First-principles data

| crystal | system | functional | remark | quadrupole coupling C_Q of ¹⁷O [MHz] | field-gradient asymmetry η |
|---|---|---|---|---|---|
| amorphous InGaZnO<sub>4</sub> | O atom (bonded to 1 In, 1 Ga and 1 Zn at 1.83 to 2.12 Å), sample 7, generated by quenching, no defect introduced | r²SCAN | such values missed their lab check; a learned potential made the glass | 5.18 | 0.30 |